r²SCAN+rVV10 gives a (001)-oriented tetragonal Ta2S surface (space group P4/nmm) a workfunction of 3.90 eV.
derived from HSE06, and from the study of doping limits (r²SCAN+rVV10, against HSE06's band edges) gives monoclinic Mg5CdS6 (space group C2/m) an energy difference between the n-type and p-type doping limits of 2.54 eV.
HSE06 predicts that orthorhombic Na2GeO3 (space group Cmc2_1) has a theoretical minimum direct band gap of 5.16 eV and a theoretical energy gap including spin-orbit interaction of 4.92 eV.
HSE06 predicts that tetragonal Ba2CuGe2O7 (space group P-42_1m) has an enthalpy of formation of -2.09 eV per atom.